Computed values

Calculations on a surface O atom (bonded to 3 Hf, and to Si of the adsorbate; 1.4 Å below the adsorbate-free surface's top heavy atom) beside intact adsorbed SiH3(NMe2) on hydroxylated monoclinic HfO2(-111), with 2.3 terminal OH and 2.3 bridging OH per nm² (coverage 0.76 per nm²) with r²SCAN ΔSCF on r²SCAN+rVV10 geometries (remark: its lab check passed, but had no case like this) yield a BE(O 1s) relative to E$_{vac}$ of the surface prior to adsorption (single-line experimental calibration) of 535.69 eV, an O 1s BE shift from the substrate signal of 0.49 eV, an O 1s initial-state shift vs. the substrate line of 0.15 eV and a final-state (screening) contribution to the O 1s binding energy shift from the substrate line of 0.34 eV.